2×1-reconstructed (100) face of silicon with each row consisting of identically oriented NH2–Si–Si–H dimers, band of the Hf-Cl stretch of Cl bonded to Hf (mixed with the motion of the slab's own bonds; the higher in wavenumber of 2 such; one mode per cell) at the reacting site after the step N-H* + HfCl4 → N-HfCl3* + HCl, A_cell = 1.2 nm² / DFT-PBEsol (remark: not checked against measurements; the product may have lower forms; less sure, as it couples to atoms that were held; rough, from few k-points) / IIR per cell (in-plane, x + y) 26 km/mol
α-cristobalite SiO2(101) with 4.9 single silanols per nm², band of the O-H stretch of OH bonded to Si (the lower in wavenumber of 2 such; one mode per cell) at the reacting site after the step O-H* + SiH2I2 → O-SiH2I* + HI, 1.6 nm² cell / r2SCAN+rVV10 (remark: not checked against measurements; the product may have lower forms) / infrared intensity per cell for polarization perpendicular to the surface 130 km/mol
hydroxylated m-HfO2(-111) with 2.3 terminal and 2.3 bridging OH groups per nm², band of the torsion of OH bonded to Hf (one mode per cell) at the reacting site before the step (O)2HfCl2* + H2O → (O)2HfCl(OH)* + HCl (earlier: HfCl4 binds at O-H and loses Cl as HCl, then the grafted group loses Cl as HCl to another O-H), A_cell = 1.3 nm² / DFT-PBEsol (remark: not checked against measurements; rough, from few k-points) / IIR per cell (in-plane, x + y) 54 km/mol
AlN(0001), with NH2 on three in four of the top Al atoms and NH3 on the rest, band of the less bonded N-H stretch of hydrogen-bonded NH2 bonded to Al (3 modes per cell), 1.0 nm² cell / rev-vdW-DF2 (remark: not checked against measurements; the slab has an unscreened polarization field) / infrared intensity per cell for polarization perpendicular to the surface 0.0 km/mol
β-phase Si3N4 (0001) surface with areal densities of 6.0 NH2/nm² and 6.0 NH/nm², band of the Si-I stretch of I bonded to Si (mixed with the skeletal bend at SiH2 bonded to I and N; one mode per cell) at the reacting site after the step N-H* + SiH2I2 → N-SiH2I* + HI, A_cell = 1.5 nm² / DFT-PBEsol (remark: not checked against measurements; the product may have lower forms; less sure, as it couples to atoms that were held; rough, from few k-points) / IIR per cell (in-plane, x + y) 47 km/mol
otherwise hydrogen-covered germanium (110) face, band of the Si-H stretch of SiH bonded to Ge (mixed with the Ge-H stretch of GeH bonded to three Ge; one mode per cell) at the reacting site after the step SiH3* → SiH* + H2(g) (at two bonded surface atoms (Ge-SiH3 and Ge-H)), A_cell = 1.4 nm² / r2SCAN+rVV10 (remark: not checked against measurements; this method's intensities are noisy on Si and Ge, and weak ones by twofold or more; the product may have lower forms) / infrared intensity per cell for polarization perpendicular to the surface 0.1 km/mol
clean Ru(0001), band of the in-plane vibration of H bonded to three Ru (the higher in wavenumber of 2 such; one mode per cell) at the reacting site after the step EtSH → SEt* + H* (EtSH dissociates at a bond to H), A_cell = 1.0 nm² / rev-vdW-DF2 (remark: not checked against measurements; the product may have lower forms) / infrared intensity per cell for polarization perpendicular to the surface 0.5 km/mol
α-Al2O3(0001) (hydroxylated, bridging OH: 15.3 nm⁻²), band of the O-Si stretch of SiH2 bonded to Cl and O (one mode per cell) at the reacting site after the step O-H* + SiH2Cl2 → O-SiH2Cl* + HCl, A_cell = 1.4 nm² / rev-vdW-DF2 (remark: not checked against measurements; the product may have lower forms) / infrared intensity per cell for polarization perpendicular to the surface 86 km/mol